Within PBE, rhombohedral Si1 Sn1 [R3m] is found to have an a of 4.273 Å and a cell parameter along the c axis of 52.91 Å.
As_Te (site 1 of 7) in rhombohedral Be3 Cd2 Te7 Zn2 [R3m] (doped with 4.76% arsenic) was studied in PBEsol, where its a equals 4.191 Å, its cell parameter along the c axis equals 73.59 Å, its average distance from the dopant site to its 4 nearest neighbors equals 2.350 Å and its relative change in volume per atom equals -1.488 %.